First-principles data

According to G0W0@r2SCAN, MgB2N2 (#166) has a theoretical direct bandgap Eg,dir (G0W0 with SOC) of 6.19 eV and a lowest direct bandgap relative to the fundamental bandgap (one-shot GW with spin-orbit interaction) of 2.51 eV.

According to G0W0@r2SCAN (with r2SCAN's spin-orbit coupling added), HgZn4Te5 (mercury zinc telluride) (#160) has a theoretical direct bandgap Eg,dir (G0W0 with SOC) of 1.35 eV and a lowest direct bandgap relative to the fundamental bandgap (one-shot GW with spin-orbit interaction) of 0.00 eV.

According to G0W0@r2SCAN (with r2SCAN's spin-orbit coupling added), B-Nb2O5 has a theoretical direct bandgap Eg,dir (G0W0 with SOC) of 4.33 eV and a lowest direct bandgap relative to the fundamental bandgap (one-shot GW with spin-orbit interaction) of 0.13 eV.

At the G0W0@r2SCAN (with r2SCAN's spin-orbit coupling added) level, ThTe2O6 (#60) shows a theoretical direct bandgap Eg,dir (G0W0 with SOC) of 4.74 eV and a lowest direct bandgap relative to the fundamental bandgap (one-shot GW with spin-orbit interaction) of 0.28 eV.